{"formula": "Ag1 Au3 In1", "sg": "P3m1, trigonal", "case": "neutral vacancy on the Ag sublattice, 30-atom cell, from the pure elements", "xc": "PBE", "remark": "doubtful: it includes the strain energy of another functional's geometry", "ΔEf [eV]": 0.4}
{"formula": "Ge1 Si5 Sn6", "sg": "P1, triclinic", "case": "neutral Li interstitial defect, 24-atom cell, from the pure elements", "xc": "PET-OMAD-S (machine-learned potential)", "ΔEf [eV]": -0.3}
{"formula": "Cu1 Ga1 O8 W2", "sg": "P2, monoclinic", "case": "neutral vacancy on the W sublattice (6-fold site), 24-atom cell, from the pure elements", "xc": "PBEsol", "remark": "doubtful", "ΔEf [eV]": 11.8}
{"formula": "Sb2 Se2 Te1", "case": "neutral vacancy on the Sb sublattice (next to 6 Se) in a sheet, under -1.5% of biaxial strain in its plane, 35-atom cell, from the pure elements", "xc": "PBE", "ΔEf [eV]": 1.7}
{"formula": "ordered Ge₀.₂₅Si₀.₇₅O₂", "sg": "C2, monoclinic", "case": "neutral Ge-on-Si antisite (site 2 of 2), 24-atom cell, from the pure elements", "xc": "LDA", "ΔEf [eV]": 3.6}
{"formula": "2H-CuGaO₂", "sg": "P6₃/mmc, hexagonal", "case": "neutral vacancy on the O sublattice, 32-atom cell, from the pure elements", "xc": "PBEsol", "ΔEf [eV]": 4.6}
{"formula": "ordered Mg₀.₅Zn₀.₅O", "sg": "P3m1, trigonal", "case": "neutral vacancy on the O sublattice (next to 1 Mg and 3 Zn), 36-atom cell, from the pure elements", "xc": "PBE", "ΔEf [eV]": 4.2}
{"formula": "Hf1 Nb1 O8 W2", "sg": "P2/m, monoclinic", "case": "neutral vacancy on the O sublattice (next to 2 Nb and 1 W), 24-atom cell, from the pure elements", "xc": "PBEsol", "ΔEf [eV]": 5.8}
{"formula": "VNbCN", "sg": "P3m1", "case": "neutral H interstitial, under -1.5% of biaxial strain in the (0001) plane, 36-atom cell, from the pure elements", "xc": "WC", "remark": "doubtful: it includes the strain energy of another functional's geometry", "ΔEf [eV]": 1.1}
{"formula": "SnSi5C6", "sg": "P31m", "case": "neutral C vacancy (site 2 of 3), 36-atom cell, from the pure elements", "xc": "r2SCAN", "ΔEf [eV]": 5.5}
{"formula": "Mg2Sn", "sg": "P-62m", "case": "neutral Mg vacancy (next to 6 Mg and 6 Sn), 36-atom cell, Sn-rich", "xc": "r2SCAN", "ΔEf [eV]": 0.3}
{"formula": "CsCl-type IrGa", "sg": "Pm-3m", "case": "neutral C interstitial, 32-atom cell, Ir-rich", "xc": "PBE", "remark": "doubtful: it includes the strain energy of another functional's geometry", "ΔEf [eV]": 5.1}
{"formula": "MnP-type PdGe", "sg": "Pnma, orthorhombic", "case": "neutral vacancy on the Ge sublattice, 32-atom cell, Ge-rich", "xc": "PBEsol", "ΔEf [eV]": 1.6}
{"formula": "N6 Sc5 Y1", "sg": "P2/m, monoclinic", "case": "neutral Y-on-Sc antisite (site 2 of 3), 24-atom cell, from the pure elements", "xc": "rSCAN", "remark": "doubtful: it includes the strain energy of another functional's geometry", "ΔEf [eV]": 0.9}
{"formula": "Al10 Cu1 Ta1", "sg": "P1̄, triclinic", "case": "neutral vacancy on the Al sublattice (next to 9 Al and 3 Cu), 36-atom cell, from the pure elements", "xc": "PBE", "remark": "doubtful: it includes the strain energy of another functional's geometry", "ΔEf [eV]": 0.2}
{"formula": "Ag4 Bi4 S1 Se7", "sg": "R3m, rhombohedral", "case": "neutral native Ag interstitial, 32-atom cell, from the pure elements", "xc": "PBEsol+D3", "remark": "doubtful: it includes the strain energy of another functional's geometry", "ΔEf [eV]": 1.2}
{"formula": "Mo2 S2 Se4 W1", "case": "neutral vacancy on the Mo sublattice (next to 4 S and 2 Se) in a sheet, 27-atom cell, from the pure elements", "xc": "PET-OMat-S (machine-learned potential)", "ΔEf [eV]": 5.5}
{"formula": "P1 Ru1 Sc1", "sg": "P6̄2m, hexagonal", "case": "neutral Sc-on-Ru antisite, 27-atom cell, from the pure elements", "xc": "PBE", "remark": "doubtful: it includes the strain energy of another functional's geometry", "ΔEf [eV]": 0.9}
{"formula": "ordered Ge₀.₀₆₂₅Si₀.₉₃₇₅", "sg": "Amm2, orthorhombic", "case": "neutral vacancy on the Si sublattice (site 4 of 8), 32-atom cell, Ge-rich", "xc": "r2SCAN", "ΔEf [eV]": 3.8}
{"formula": "As1 Ga2 N1", "sg": "P3m1, trigonal", "case": "neutral vacancy on the N sublattice, 36-atom cell, from the pure elements", "xc": "r2SCAN", "remark": "doubtful: a label or description may not fit the structure that was computed", "ΔEf [eV]": 0.7}
{"formula": "NbS2", "case": "neutral Nb vacancy in a sheet, 36-atom cell, S-rich", "xc": "PET-OMat-S (machine-learned potential)", "ΔEf [eV]": 2.4}
{"formula": "γ-GaSe", "sg": "R3m, rhombohedral", "case": "neutral Ga-on-Se antisite (site 1 of 2), under +2% of biaxial strain in the (0001) plane, 28-atom cell, Se-rich", "xc": "PBEsol+D3", "remark": "doubtful: it includes the strain energy of another functional's geometry", "ΔEf [eV]": 4.0}
{"formula": "Al2 Ga1 In1 N4", "sg": "I4̄, tetragonal", "case": "neutral vacancy on the Ga sublattice, 40-atom cell, from the pure elements", "xc": "PBE", "remark": "doubtful: it includes the strain energy of another functional's geometry", "ΔEf [eV]": 7.0}
{"formula": "Lu1 Te2", "sg": "P4/nmm, tetragonal", "case": "neutral vacancy on the Lu sublattice, 24-atom cell, Te-rich", "xc": "PBE", "remark": "doubtful: it includes the strain energy of another functional's geometry", "ΔEf [eV]": 0.2}